First-principles data

Formula & Space group & System & Theory & Result & measured \\
\hline
Ge$_{3}$Si$_{2}$ & R3m & -2.4% equibiaxial strain in (0001) & Tersoff (force field) & energy relative to the unstrained cell 15.89 meV/atom; mean in-plane stress, positive in tension -5.077 GPa & - \\
InAg$_{2}$ & Cm & -2.4% equibiaxial strain in (001) & DFT-r2SCAN & calculated band gap 0.00 eV & - \\
ZrSn3S8 & - & sheet, +1.5% uniaxial strain in its plane, at right angles to a shortest lattice vector, other dimensions held & DFT-PBE & electron effective mass 0.39 m_e & - \\
AlInCu$_{2}$S$_{4}$ & P$\bar{3}$m1 & - & DFT-PBEsol & bulk modulus 74 GPa & - \\
PbK$_{4}$CTe & R3m & - & DFT-PBE & volume 44.3 Å³/atom & - \\
SnZn$_{2}$SiO$_{6}$ & R3 & - & MACE-MPA-0+D3(BJ) (machine-learned potential) & shear modulus (Hill average) 37.63 GPa; Young's modulus (Hill average) 104.5 GPa; elastic constant C11 314.7 GPa; elastic constant C12 143.0 GPa; elastic constant C13 77.55 GPa; elastic constant C33 216.9 GPa & - \\
Ni2Cu3 & C2/m & -1.2% biaxial strain in the (001) plane & PET-OMat-S (machine-learned potential) & energy relative to the unstrained cell 2.560 meV/atom; mean in-plane stress, positive in tension -3.102 GPa & - \\
Ti2VC3 & I4/mmm & - & DFT-PBEsol & elastic constant C33 609.5 GPa; elastic constant C44 186.8 GPa; Drude plasma energy (mean over directions) 4.450 eV; Drude plasma energy (in the basal plane) 4.344 eV; Drude plasma energy (along c) 4.654 eV; resistivity times mean free path, ρλ (mean over directions) 11.71 10⁻¹⁶ Ω m² & - \\
Al$_{2}$PAs & P3m1 & - & PET-OMAD-S (machine-learned potential) & bulk modulus 74 GPa & - \\
B20 manganese silicide & - & +2% equibiaxial strain in (111) & DFT (LDA) & magnetic moment 0.53 μB/atom & unstrained MnSi (P213): saturation moment per atom = 0.2 μB (below Curie temperature) \\
strontium aluminum niobate & P4/mmm & uniaxial strain ε = +0.75% along [100] & DFT-PBEsol & calculated smallest direct gap 1.087 eV & - \\
Ti$_{3}$HfO$_{8}$ & Cm & +2.4% equibiaxial strain in (010) & GFN1-xTB (tight binding) & energy relative to the unstrained cell 6.988 meV/atom; mean in-plane stress, positive in tension 3.791 GPa & - \\